## monoclinic HfO2, Ta–Sn complex (TaHf–SnHf), net spin 0 μB at charge -1 and 1 μB at charge -2, in a metastable form at charge -1
HSE06 results
remark: the host also self-traps holes; such values missed their lab check
0 K emission peak width (FWHM) for capture of a VBM hole by the -2 charge state: 0.51 eV